Simulation summary

At the MVS level, the (100) facet of La2Pd2In [P4/mbm] (7.8 Å film) (remark: doubtful) shows a mean density of states in a window of roughly ±0.2 eV centred on E_F of 0.683 states/eV per atom.

At the optB88-vdW level, the (10-10) facet of KRhSe2 [P-3m1] (6.6 Å film) shows a calculated minimum direct band gap of 0.356 eV.

According to BEEF-vdW, MgCe [Pm-3m] (remark: doubtful) has a net spin moment of 0.42 μ_B/atom.

At the DFT-r2SCAN level, a W_Nb center in Ta6Nb2CN3 [P2/m] (1 in 4) shows a lattice parameter a of 5.364 Å, a lattice constant b of 3.097 Å, a unit-cell parameter c of 9.714 Å, a doped-site bond distance d_avg, averaged over the 3 nearest neighbours of 2.157 Å and a relative change in volume per atom of -0.767 %.

According to DFT-PBEsol, the (001) facet of V2Ru2Ga [Cmcm] (8.3 Å film) has a surface energy per unit area of 2.60 J/m^2.

According to r2SCAN+SOC, the (100) surface of Y5CS5 [C2/m] (11.5 Å film) has a mean density of states in a window of roughly ±0.2 eV centred on E_F of 0.214 states/eV per atom.

At the DFT (LDA) level, a neutral V_Sc center in C15 ScIr2 [Fd-3m] (24-atom cell) shows a mean density of states in a window of roughly ±0.4 eV centred on E_F of 0.810 states/eV per atom.

At the DFT-HSE06 level, an Au_Sb center in gray antimony (Sb) (6.25% Au) shows a mean density of states in a window of roughly ±0.4 eV centred on E_F of 0.326 states/eV per atom.

According to DFT-HSE06, As substituting for P (next to 3 Hf, 1 Sc and 2 Y) in YScHf2P4 [P2/m] (1 in 16) has a substitution energy of 0.43 eV.

According to DFT-r2SCAN, Sn2Ge6SeS3Te4 [Pm] (remark: doubtful: it includes the strain energy of another functional's geometry) has an E_f of -0.12 eV atom⁻¹.

At the DFT-r2SCAN level, SbAsAg2Se4 [P2/m] shows a cell volume per atom of 22.7 Å³/atom.

At the DFT-PBEsol level, the (010) facet of Zn3STe2 [Imm2] (12.4 Å film) shows a calculated bandgap energy of 1.43 eV.

At the DFT-r2SCAN level, the (010) facet of HfZr2TiN2 [Amm2] (11.4 Å film) (remark: doubtful: it includes the strain energy of another functional's geometry) shows a surface energy per unit area of 2.39 J/m^2.

According to DFT-HSE06, CuCoAs [P4/nmm] has a mean density of states in a window of roughly ±0.4 eV centred on E_F of 0.220 states/eV per atom, an electron spin polarization in an energy window around E_F of 26.10 % and a highest spin moment of any atom of 1.821 μB.

According to PET-OMAD-S (machine-learned potential), a neutral V_Se center (site 5 of 6) in W3ReS2Se6 [Pm] (24-atom cell, from the pure elements) (remark: doubtful: it includes the strain energy of another functional's geometry) has a defect formation enthalpy ΔH_f of 2.21 eV.

According to SOGGA, a neutral Cu_Ir center in IrCu7 [Fm-3m] (32-atom cell) has a mean density of states in a window of roughly ±0.4 eV centred on E_F of 0.444 states/eV per atom.